First-principles data

compound	case	method	remark	reaction energy [eV]
Si dangling bond back-bonded to three C atoms near the Al2O3/4H-SiC(0001) interface	0.8 Å into the 4H-SiC from interface 1, the Si face, (0001), of 4H-SiC against Al2O3, total charge 0, reaction: Si• + HCl → Si-Cl + H	DFT-r2SCAN	one path at one site in one model; the start was held apart, and is no minimum; the path dips below its end; not checked against measurements	-0.76
regular Si–O bond near the interface between amorphous SiO2 and amorphous HfO2 on top of it	1.3 Å into the amorphous SiO2 from interface 1, total charge 0, reaction: among the atoms of Si-O + HCl, a step that breaks Cl-H and forms O-H and Si-Cl	r2SCAN+rVV10	one path at one site in one model; not checked against measurements	2.55
regular silicon–oxygen bond near the interface of HfO2/SiO2 on Si0.75Ge0.25(001) strained to silicon	1.7 Å into the amorphous SiO2 from interface 1, the upper (001) face of Si0.75Ge0.25 against SiO2, total charge 0, reaction: among the atoms of Si-O + H2O, a step that breaks Hf-O and O-H and forms O-H and Si-O	DFT-HSE06	one path at one site in one model; an end point may not be fully relaxed; not checked against measurements	2.41
missing N atom near the interface of amorphous Al2O3 with amorphous Si3N4	0.3 Å into the amorphous Si3N4 from interface 1, total charge +1, reaction: among the atoms of the N vacancy + H2, a step that breaks Si-Si, Al-O, Al-O and H-H and forms Si-H, Si-H, Al-O and Al-H	DFT-r2SCAN	one path at one site in one model; not checked against measurements	-0.44